Computed values

Within DFT (r2SCAN), the neutral S vacancy (V_S) in orthorhombic anhydrous magnesium sulfate (Cmcm, No. 63) (36-atom cell, from the pure elements) is found to have a defect formation energy of 9.90 eV. A neutral Si vacancy in Hf3Si3N8 (R3) (28-atom cell, from the pure elements) was studied in DFT (PBEsol) (remark: doubtful: it includes the strain energy of another functional's geometry), where its defect formation energy equals 7.48 eV. Within WC, a neutral Zn antisite on the Mg site (Zn_Mg) (site 2 of 3) in monoclinic ordered Mg0.75Zn0.25O (Pm, No. 6) (32-atom cell, from the pure elements) (remark: doubtful: it includes the strain energy of another functional's geometry) is found to have a defect formation energy of 2.43 eV. Within PET-OMAD-S (machine-learned potential), neutral interstitial Ta (Ta_i) in hexagonal tantalum tin sulfide TaSnS2 (P6_3/mmc, No. 194) (32-atom cell, from the pure elements) is found to have a defect formation energy of 0.89 eV. Within DFT (r2SCAN), the neutral O vacancy (V_O) (next to 1 Mg and 3 Zn) in trigonal ordered Mg0.5Zn0.5O (P3m1, No. 156) (32-atom cell, from the pure elements) is found to have a defect formation energy of 4.78 eV. Within AM05, the neutral Ga vacancy (V_Ga) in rhombohedral ordered InGa0.5Al0.5O3 (R3, No. 146) (40-atom cell, from the pure elements) (remark: doubtful: it includes the strain energy of another functional's geometry) is found to have a defect formation energy of 8.96 eV. The neutral Al vacancy (V_Al) in θ-Al2Cu (I4/mcm, No. 140) (24-atom cell, Al-rich) was studied in PET-OMat-S (machine-learned potential), where its defect formation energy equals 0.96 eV. The neutral Si vacancy (V_Si) (site 2 of 2) in monoclinic ordered Ge0.25Si0.75O2 (C2, No. 5) (24-atom cell, from the pure elements) was studied in DFT (LDA) (remark: doubtful: it includes the strain energy of another functional's geometry), where its defect formation energy equals 16.08 eV. Within DFT (PBE), a neutral N interstitial in L12 Fe3Pd (Pm-3m) (32-atom cell, Pd-rich) is found to have a defect formation energy of -0.65 eV. The neutral As vacancy (V_As) in NiAs-type aluminium arsenide (72-atom cell, As-rich) was studied in DFT (PBEsol) (remark: doubtful), where its defect formation energy equals 1.50 eV. Within DFT (r2SCAN), the neutral C vacancy (V_C) in 3C-carborundum (F-43m, No. 216) (32-atom cell, Si-rich) is found to have a defect formation energy of 4.71 eV. Within rev-vdW-DF2, a neutral Nb antisite on the Hf site (Nb_Hf) in trigonal hafnium niobium aluminum carbide HfNb3Al2C2 (P3m1, No. 156) (32-atom cell, from the pure elements) (remark: doubtful: it includes the strain energy of another functional's geometry) is found to have a defect formation energy of 0.47 eV. Within DFT (r2SCAN), the neutral Ge vacancy (V_Ge) (site 1 of 7) in monoclinic ordered Ge0.7Si0.3 (Cm, No. 8) (30-atom cell, Ge-rich) (remark: doubtful: it includes the strain energy of another functional's geometry) is found to have a defect formation energy of 2.83 eV. Within DFT (PBE), neutral interstitial O (O_i) in scheelite hafnium germanate (24-atom cell, from the pure elements) is found to have a defect formation energy of 2.38 eV. Within PET-MAD-S 1.6 (machine-learned potential), a neutral Sn-on-Pb antisite in a sheet of SnPbSSe (36-atom cell, from the pure elements) is found to have a defect formation energy of 0.38 eV. A neutral O interstitial in Zn4SSeTe2 (Cm) (32-atom cell, from the pure elements) was studied in DFT (PBE), where its defect formation energy equals -0.23 eV. Within DFT (PBEsol), a neutral F interstitial in wurtzite ZnS (P63mc) (36-atom cell, Zn-rich) is found to have a defect formation energy of -1.22 eV. Within MACE-MPA-0+D3(BJ) (machine-learned potential), a neutral Se antisite on the Ga site (Se_Ga) (site 1 of 2) in gamma-gallium monoselenide (R3m, No. 160) (under +2% of biaxial strain in the (0001) plane, 28-atom cell, Se-rich) is found to have a defect formation energy of 0.97 eV. A neutral Ta antisite on the Hf site (Ta_Hf) in trigonal hafnium tantalum carbide HfTa2C3 (P-3m1, No. 164) (24-atom cell, from the pure elements) was studied in DFT (PBEsol), where its defect formation energy equals 0.92 eV. The neutral Hf vacancy (V_Hf) in tetragonal hafnium(IV) carbide (I4/mmm, No. 139) (under +1% of biaxial strain in the (001) plane, 32-atom cell, Hf-rich) was studied in optB86b-vdW (remark: doubtful: it includes the strain energy of another functional's geometry), where its defect formation energy equals 9.31 eV. Within DFT (PBEsol), a neutral O vacancy (next to 2 Nb and 1 W) in HfW2NbO8 (P2/m) (24-atom cell, from the pure elements) is found to have a defect formation energy of 5.80 eV. The neutral S vacancy (V_S) in trigonal Zn3SSeTe (P3m1, No. 156) (under +0.75% of biaxial strain in the (0001) plane (on the ordered crystal's own axes), 24-atom cell, from the pure elements) was studied in LAK (remark: doubtful: it includes the strain energy of another functional's geometry), where its defect formation energy equals 3.76 eV. A neutral N vacancy (site 2 of 5) in Sc5Al3N8 (P-6m2) (48-atom cell, from the pure elements) was studied in DFT (LDA) (remark: doubtful: it includes the strain energy of another functional's geometry), where its defect formation energy equals 4.49 eV. Within rVV10, a neutral S-on-W antisite in WMoSTe3 (P3m1) (24-atom cell, from the pure elements) is found to have a defect formation energy of 3.46 eV.